* rutile TiO2 (P42/mnm), Co on Ti's site, charge 0, spin 1/2, about C1 symmetry, nucleus: O with 1 Co at 1.85 Å and 2 Ti at 1.96 to 2.06 Å, 1.85 Å from the atom with the most spin: r2SCAN on HSE06 geometries (remark: a lower, rearranged state exists) oxygen-17 quadrupole coupling constant (QCC) -5.28 MHz, ∫(ρ↑ − ρ↓) dV over the atom's Voronoi cell 0.075 electrons
* single H atom inserted into amorphous Ru37Ta37N26, mean over cells, most stable site half filled in equilibrium with ideal H2 gas: PBEsol on rescaled r2SCAN geometries (remark: not checked against measurements; a learned potential made the glass) decadic logarithm of the 25 °C gas pressure in bars -7.5, decadic logarithm of the 100 °C gas pressure in bars -4.7, decadic logarithm of the 400 °C gas pressure in bars 0.5
* MoSi2 (#139), unsupported (110) film with a thickness of 2.94 nm, made, 13 atomic layers, with 5.6 F atoms/nm² adsorbed in an ordered layer on the top face: RPBE on rescaled r2SCAN geometries DOS(EF) normalised by the number of atoms in the conductor 0.199 states/(eV atom)
* InGaZnO4 (#10), Li at the Zn position next to Li at the Zn position, with its cations ordered, net spin 1 μB at charge -1 and 0 μB at charge -2: DFT-HSE06 (remark: the pair isn't bound at some charges; such energies were too low in their lab check) vertical photoluminescence energy for electron capture at charge -1 0.16 eV, vertical valence-band-to-defect transition energy, initial charge -1 2.86 eV
* migration of the F atom deeper into PtSi at its Si-terminated (011) surface, axes b < a < c, the most weakly bound atom of an adsorbed layer of 5.1 F atoms/nm² (4 per cell), with the others left on the surface, from its most stable site up to 2.37 Å deep to that 2.37 to 4.73 Å deep: r2SCAN+rVV10 + harmonic transition-state theory on rescaled rev-vdW-DF2 geometries and vibrations (remark: not checked against measurements) log₁₀[k(200 °C)/s⁻¹] -9.4, log₁₀[k(300 °C)/s⁻¹] -5.5, log₁₀[k(400 °C)/s⁻¹] -2.8
* HfC (#225), Pd at the Hf position, rich limits set by the pure elements or spontaneous vacancies, ignoring other compounds: DFT-r2SCAN (remark: not checked against measurements) defect formation energy of dissolved Pd, Hf-rich chemical potentials, bulk Pd reference 4.79 eV, defect formation energy of dissolved Pd, C-rich chemical potentials, bulk Pd reference 3.35 eV
* HfSiO4 (#141), antisite Si on the Hf sublattice next to Y at the Hf position, charge -2, spin 1/2, about C1 symmetry, nucleus: O with 2 Si at 1.65 to 1.70 Å and 1 Y at 2.39 Å, 1.7 Å from the atom with the most spin: DFT-HSE06 isotropic hyperfine interaction with the oxygen-17 nucleus -64.3 MHz, uniaxial hyperfine constant b of the oxygen-17 nucleus (A∥ = a + 2b) -7.22 MHz, oxygen-17 quadrupole coupling constant (QCC) -5.81 MHz, nuclear quadrupole coupling asymmetry η 0.17, ∫(ρ↑ − ρ↓) dV over the atom's Voronoi cell 0.044 electrons, s-projected spin magnetization within the atom's PAW sphere 0.007 electrons
* second intermediate in Si–N bond cleavage of SiF3-NHCH3 (SiCN cluster model) by H3PO4 in water, 3 further explicit waters, etchant at 1 mol/L, associative path; at this point: adduct: B3LYP-D4/C-PCM Si–N distance to the leaving group 1.923 Å, Si–O distance to the incoming group 1.657 Å, ∠(new bond, bond to LG) 91 °
* TiSi2 (#70), unsupported (010) film with a thickness of 1.24 nm, made, with a the shortest axis and c the longest, 18 atomic layers, both faces Si-terminated and cut 0.72 Å above the next Ti layer, with 4.9 N atoms/nm² adsorbed in an ordered layer on the top face, 300 K, current along [100], by projection on atomic spheres: DFT-r2SCAN (remark: partly reconstructed from the ideal cut) G_ads/G_total (ballistic, adsorbed N) 2.2 %, ballistic conductance projected onto layer 1 from the top (Si), normalised to the total 1.5 %, ballistic conductance projected onto layer 2 from the top (Ti), normalised to the total 10.1 %, ballistic conductance projected onto layer 3 from the top (Si), normalised to the total 1.1 %, ballistic conductance projected onto layer 4 from the top (Si), normalised to the total 1.9 %, ballistic conductance projected onto layer 5 from the top (Ti), normalised to the total 11.8 %
* (101) surface of α-cristobalite SiO2 with 4.9 Q³ silanols per nm², reaction O-GeH3* + H2O → O-GeH2(OH)* + H2 (co-reactant's ligand exchange; following O-H* + Ge2H6 → O-GeH3* + GeH4; the grafted Ge is bonded to one O of the surface; GeH3 = germyl), 1.63 nm² cell: rev-vdW-DF2//r2SCAN+rVV10 (remark: r2SCAN+rVV10 missed its lab check on barriers) energy barrier relative to the adsorbed reactants 1.70 eV, barrier height measured from the separated reactants 1.03 eV, Ea,rev (from adsorbed products) 1.70 eV
* AlN(0001)-(2×2):H with N adatoms, reaction GeH4(g) + H* → GeH3* + H2(g) (exchange with a surface group; the molecule's H atom bonds to the surface group's H atom, and the rest of the molecule stays on the surface) at a surface N adatom, 1.00 nm² cell: transition-state theory on HSE06-D3(BJ)//r2SCAN+rVV10 (remark: not checked against measurements) log10 r (r in s⁻¹ per free site), from the gas phase at 1 Torr and 1100 °C -6.0, log10 r (r in s⁻¹ per free site), from the gas phase at 1 Torr and 1350 °C -4.5, log10 r (r in s⁻¹ per free site), from the gas phase at 1 Torr and 1600 °C -3.4
* N at the bcc-W Σ17 (530)[001] symmetric tilt grain boundary, most stable site, one solute atom per 0.88 nm²: DFT-r2SCAN d_min(N-W) at the N solute 2.02 Å, Bader charge of the N solute -1.62 e, Voronoi atomic volume of segregated N 10.4 Å3
* adsorbate-free ZrN(100), etch step *Zr + *NH2 + HBr(g) → *Zr-Br + NH3(g) (HBr turning NH2 into NH3; once the site has reacted with 2 HBr), 1.36 nm² cell: r2SCAN+rVV10 (remark: not checked against measurements; other bonds change too) energy of the separated products relative to the separated reactants -1.47 eV
* GaN, Si at the Ga position next to a Ga monovacancy, net spin 1 μB at charge +1 and 2 μB at charge 0: HISS (remark: the spin is unsure; may be a broken-symmetry spin state; such values missed their lab check) FWHM at 0 K of the luminescence from electron capture by a centre of charge +1 0.43 eV, emission linewidth at 0 K for hole capture by the 0 charge state 0.44 eV
* N diffusion along the coincidence interface of Mo(110) with TiN(001), matched at 12:10 surface cells, rotated by 26.2°, TiN strained by -1.9% and -4.1%: DFT-r2SCAN (remark: this method missed its lab check; an idealized interface) activation energy Q for diffusion parallel to [-111], incl. any defect formation 1.68 eV, activation energy Q for diffusion parallel to [1-12], incl. any defect formation 1.76 eV, activation energy in the easiest direction minus the bulk value 0.89 eV, effective boundary activation energy with segregation, Qgb + E_seg, minus the bulk activation energy (lowest-Q direction) -1.43 eV
* rock salt Al0.75Sc0.25N with Mg on 4.17% of the cation sites and Zr on 4.17% of the cation sites, stress-free, one quasi-random Al32Sc12Zr2Mg2N48 cell: DFT (LDA) (remark: not checked against measurements) cell length a 4.176 Å
* amorphous InZnO_x (In/Zn = 1/2), In atom (bonded to 6 O at 2.10 to 2.28 Å), defect-free, quenched sample 5: DFT-r2SCAN (remark: such values missed their lab check, which had only other elements; a learned potential made the glass; the sign means little, as η is near 1) ¹¹⁵In quadrupole coupling C_Q (eQV_zz/h) 111 MHz, asymmetry parameter of the nuclear quadrupole interaction 0.99
* Al3Sc (Pm-3m), L12 structure, in shear on (110) along [1-10], other stresses relaxed: DFT-r2SCAN d_min(Al–Al) at peak stress (neighbor pairs of the unstrained lattice) 2.79 Å, maximum Al-Al distance at maximum stress among pairs that are neighbors at zero strain 3.06 Å, shortest interatomic distance d(Al–Sc) at the highest stress for pairs that were neighbours before straining 2.79 Å, maximum Al–Sc bond length at peak stress (bonds as defined in the unstrained crystal) 3.06 Å
* elementary step CO2* → CO* + O* on NiSi(111) (Ni/Si termination) precovered with 8.6 CO nm⁻², 1.16 nm² cell: optB88-vdW//rev-vdW-DF2 (remark: not checked against measurements; the layer rearranges into a higher form than its reference, and a lower one may exist; the surface itself rearranges) reaction energy relative to isolated adsorbed species, without coadsorbate interactions -0.38 eV
* nitrided SiO2 on 4H-SiC(11-20), O atom (bonded to 1 H at 0.97 Å and 2 Si at 1.74 to 1.75 Å; bonded to the added H; 3.3 Å into the amorphous SiO2 from the interface) at interstitial H (charge +1; 3.1 Å into the amorphous SiO2 from the interface) in a stack: PBEsol ΔSCF on HSE06 geometries (remark: atoms' shifts narrowly missed their lab check; one small model of the interface) change in the same atom's O 1s binding energy on introducing the defect 4.00 eV, initial-state contribution to the O 1s core-level shift relative to the same atom without the defect 3.79 eV, final-state component of the O 1s CLS vs. the same atom in the defect-free cell 0.21 eV
* gas-phase ion-pair formation e⁻ + MoO2(NH2)(iPr-amd) → MoO(NH2)(iPr-amd)⁺ + O⁻ + e⁻, iPr-amd: N,N'-diisopropylacetamidinato: PBE0-D3(BJ)//ωB97X-D3(BJ) (remark: not checked against measurements) thermochemical reaction threshold ΔE(0 K) 10.02 eV
* HfZrO4 (#7), F at the O position next to Ta at the Hf position, polar orthorhombic phase, Hf and Zr in alternate (001) planes, charge -1, spin 1/2, on the O site with 2 Hf and 2 Zr at a mean 2.19 Å, about C1 symmetry, nucleus: Zr with 6 O at 1.99 to 2.29 Å and 1 F at 2.33 Å, 3.88 Å from the atom with the most spin: r2SCAN on HSE06 geometries (remark: this charge is never the stable one) ∫(ρ↑ − ρ↓) dV over the atom's Voronoi cell 0.014 electrons
* bare TiN (100) substrate, Si atom (in SiH3; bonded to 3 H, and to 2 Ti of the surface) of the adsorbed product of the step SiH3(NiPr2) → SiH3* + NiPr2*, coverage 0.86 per nm²: PBEsol ΔSCF on r2SCAN+rVV10 geometries (remark: not checked against measurements; the product may have lower forms) vacuum-referenced Si 2p3/2 BE shift (adsorbate-free substrate's work function added) from the gas-phase SiH3(NiPr2) value for Si with bonds to 3 H and N -3.63 eV
* Pt2Al3 (#164), unsupported (01-12) film with a thickness of 0.21 nm, made, 3 atomic layers, 300 K, current along [2-1-10]: DFT-r2SCAN (remark: not checked against measurements) Sharvin conductance per unit width with EF shifted by -0.2 eV 3.37 G₀/nm, Sharvin conductance per unit width with EF shifted by -0.1 eV 3.52 G₀/nm, Sharvin conductance per unit width with EF shifted by +0.1 eV 3.86 G₀/nm, Sharvin conductance per unit width with EF shifted by +0.2 eV 4.10 G₀/nm